Simulation summary

ωB97M-V//ωB97X-D3(BJ) run on gaseous AlBrI, name: bromoiodoaluminium finished: Al(3s) character of the hole left by vertical ionisation = 40 %, I(5p) character of the hole left by vertical ionisation = 21 %, Al(3p) character of the hole left by vertical ionisation = 20 %, Br(4p) character of the hole left by vertical ionisation = 14 %, contribution from outside the free atoms' occupied shells to the orbital emptied by vertical ionisation = 6 %, rms radius of the hole orbital for vertical ionization = 2.1 Å
ωB97M-V//ωB97X-D3(BJ) run on gaseous AlH(AsH3), name: (arsine)hydridoaluminium finished: Al(3s) character of the hole left by vertical ionisation = 41 %, Al(3p) character of the hole left by vertical ionisation = 32 %, H(1s) character of the hole left by vertical ionisation = 21 %, rms radius of the hole orbital for vertical ionization = 1.9 Å
ωB97M-V//ωB97X-D3(BJ) run on gaseous AlMe(PH3), name: methyl(phosphine)aluminium finished: Al(3s) character of the hole left by vertical ionisation = 43 %, Al(3p) character of the hole left by vertical ionisation = 25 %, C(2p) character of the hole left by vertical ionisation = 20 %, contribution from outside the free atoms' occupied shells to the orbital emptied by vertical ionisation = 4 %, rms radius of the hole orbital for vertical ionization = 1.9 Å
ωB97M-V//ωB97X-D3(BJ) run on gaseous AlMe, name: methylaluminium finished: Al(3s) character of the hole left by vertical ionisation = 41 %, C(2p) character of the hole left by vertical ionisation = 24 %, Al(3p) character of the hole left by vertical ionisation = 23 %, C(2s) character of the hole left by vertical ionisation = 4 %, contribution from outside the free atoms' occupied shells to the orbital emptied by vertical ionisation = 5 %, rms radius of the hole orbital for vertical ionization = 1.8 Å
ωB97M-V//ωB97X-D3(BJ) run on gaseous AlI, name: aluminium monoiodide finished: Al(3s) character of the hole left by vertical ionisation = 43 %, I(5p) character of the hole left by vertical ionisation = 39 %, Al(3p) character of the hole left by vertical ionisation = 15 %, rms radius of the hole orbital for vertical ionization = 2.1 Å
ωB97M-V//ωB97X-D3(BJ) run on gaseous AlMe(NCO), name: (isocyanato)(methyl)aluminium finished: Al(3s) character of the hole left by vertical ionisation = 36 %, Al(3p) character of the hole left by vertical ionisation = 31 %, C(2p) character of the hole left by vertical ionisation = 14 %, contribution from outside the free atoms' occupied shells to the orbital emptied by vertical ionisation = 6 %, rms radius of the hole orbital for vertical ionization = 1.9 Å
ωB97M-V//ωB97X-D3(BJ) run on gaseous Al(CF3), name: (trifluoromethyl)aluminium finished: Al(3s) character of the hole left by vertical ionisation = 39 %, Al(3p) character of the hole left by vertical ionisation = 23 %, F(2p) character of the hole left by vertical ionisation = 12 %, C(2p) character of the hole left by vertical ionisation = 12 %, C(2s) character of the hole left by vertical ionisation = 8 %, contribution from outside the free atoms' occupied shells to the orbital emptied by vertical ionisation = 5 %
ωB97M-V//ωB97X-D3(BJ) run on gaseous AlCl(OiPr), name: chloro(isopropoxo)aluminium finished: Al(3s) character of the hole left by vertical ionisation = 48 %, Al(3p) character of the hole left by vertical ionisation = 25 %, Cl(3p) character of the hole left by vertical ionisation = 14 %, contribution from outside the free atoms' occupied shells to the orbital emptied by vertical ionisation = 6 %, rms radius of the hole orbital for vertical ionization = 1.8 Å
ωB97M-V//ωB97X-D3(BJ) run on gaseous AlCl(OH), name: chloro(hydroxo)aluminium finished: Al(3s) character of the hole left by vertical ionisation = 50 %, Al(3p) character of the hole left by vertical ionisation = 19 %, Cl(3p) character of the hole left by vertical ionisation = 13 %, O(2p) character of the hole left by vertical ionisation = 10 %, contribution from outside the free atoms' occupied shells to the orbital emptied by vertical ionisation = 7 %, rms radius of the hole orbital for vertical ionization = 1.8 Å
ωB97M-V//ωB97X-D3(BJ) run on gaseous AlMe(OiPr), name: isopropoxo(methyl)aluminium finished: Al(3s) character of the hole left by vertical ionisation = 36 %, Al(3p) character of the hole left by vertical ionisation = 30 %, C(2p) character of the hole left by vertical ionisation = 12 %, O(2p) character of the hole left by vertical ionisation = 8 %, contribution from outside the free atoms' occupied shells to the orbital emptied by vertical ionisation = 7 %, rms radius of the hole orbital for vertical ionization = 1.8 Å
ωB97M-V//ωB97X-D3(BJ) run on gaseous Al(C5Me5), name: (pentamethylcyclopentadienyl)aluminium finished: Al(3s) character of the hole left by vertical ionisation = 70 %, Al(3p) character of the hole left by vertical ionisation = 18 %, C(2p) character of the hole left by vertical ionisation = 9 %, rms radius of the hole orbital for vertical ionization = 1.8 Å